- W7Ag in Cmmm, (100) surface, 7.9 Å film: r²SCAN avg. NN distance rNN 2.588 Å, height difference between the highest and lowest nuclei in the film 6.585 Å, minimum interatomic distance 2.482 Å